First-principles data

At the optB88-vdW level, trigonal Al$_{4}$Se$_{3}$S [P3m1, no. 156] shows a directionally averaged hole effective mass (harmonic mean) of 0.447 m_e. At the r2SCAN level, tetragonal Zr$_{2}$N$_{2}$O [I4/mmm, no. 139] (remark: doubtful) shows a directionally averaged hole effective mass (harmonic mean) of 0.671 m_e.